r²SCAN run on SrWON2 in Pca21 (remark: signs depend on the cell's orientation) finished: piezoelectric coefficient e15 = -1.19 C m⁻², piezoelectric coefficient e24 = -0.70 C m⁻², piezoelectric coefficient e31 = -0.95 C m⁻², piezoelectric coefficient e32 = -1.26 C m⁻², piezoelectric coefficient e33 = -4.11 C m⁻²
r2SCAN+rVV10 run on Ba3TiS5 in I4/mcm finished: average vibrational frequency of the barium atoms = 83 cm⁻¹, average vibrational frequency of the titanium atoms = 306 cm⁻¹, average vibrational frequency of the sulfur atoms = 200 cm⁻¹
HSE06 with spin–orbit coupling run on Zn2AlAsO6 in C2/c, mobile holes (h⁺) finished: thermoelectric power at room temperature and a carrier density of 1e+18 cm⁻³ = 760 μV K⁻¹, thermoelectric power at room temperature and a carrier density of 1e+19 cm⁻³ = 562 μV K⁻¹, thermoelectric power at room temperature and a carrier density of 1e+20 cm⁻³ = 364 μV K⁻¹, thermoelectric power at room temperature and a carrier density of 1e+21 cm⁻³ = 168 μV K⁻¹
r²SCAN run on MgCdZn2O4 in I-42m finished: NLO coefficient d_powder = 11.2 pm/V, max. d_SHG (all polarizations parallel) = 15.3 pm/V, nonlinear optical Miller delta δM = 0.343 pm/V
r2SCAN+rVV10 run on PbPo in Fm-3m finished: single-axis rms displacement u_rms (Pb, 298 K) = 0.154 angstrom, single-axis rms displacement u_rms (Po, 298 K) = 0.116 angstrom
r²SCAN run on Cu2Si2As3P in C2 finished: mean force-constant self-term for Cu = 114 N/m, mean force-constant self-term for Si = 185 N/m, mean force-constant self-term for As = 160 N/m, mean force-constant self-term for P = 184 N/m
r2SCAN+U run on MgMn3O7 in R-3 finished: single-axis rms displacement u_rms (Mg, 298 K) = 0.083 angstrom, single-axis rms displacement u_rms (Mn, 298 K) = 0.067 angstrom, single-axis rms displacement u_rms (O, 298 K) = 0.079 angstrom
r2SCAN+U run on Mg2CoV2O8 in Cmce, at T = 600 K finished: median mean free path (MFP) of heat-conducting phonons = 17 nm, κ-weighted median phonon speed = 3.8 km s⁻¹, median phonon lifetime (heat-carrying modes) = 5.0 ps
r²SCAN run on PdSeO3 in Pnma, at T = 300 K finished: third-order force as a percentage of the second-order force for classical thermal displacements = 16, percent 4-phonon contribution to τ⁻¹ of heat-carrying phonons = 14, coherences' conductivity κC as a percentage of total lattice thermal conductivity = 4
r²SCAN run on MgZnSeS in R3m finished: phonon frequency ω of the mode with the highest Raman intensity = 73 cm⁻¹, Raman peak area percent (strongest line) = 80, scattering efficiency of the strongest Raman-active phonon = 73 ×10⁻⁹ per cm per sr, total Raman scattering efficiency = 90 ×10⁻⁹ per cm per sr, average electronic dielectric constant = 4.94
HSE run on cubic GeTe in Fm-3m finished: electronic dielectric constant = 66.7, refractive index n = 8.17, Δn = 0.000, optical reflectivity at photon energies below Eg = 0.611, αe = 12.0 Å³ per formula unit [measured: GeTe (R3m): electronic permittivity 36 (295 K); GeTe (distorted rock-salt, R3m): refractive index 6 (electronic part, low-frequency (long-wavelength) limit)]
HSE06 with spin–orbit coupling run on LiBaZr2F11 in I4/m, mobile holes (h⁺) (remark: The holes are so heavy that they may hop rather than move in bands, which the calculation assumes) finished: thermoelectric power at room temperature and a carrier density of 1e+18 cm⁻³ = 729 μV K⁻¹, thermoelectric power at room temperature and a carrier density of 1e+19 cm⁻³ = 530 μV K⁻¹, thermoelectric power at room temperature and a carrier density of 1e+20 cm⁻³ = 332 μV K⁻¹, thermoelectric power at room temperature and a carrier density of 1e+21 cm⁻³ = 129 μV K⁻¹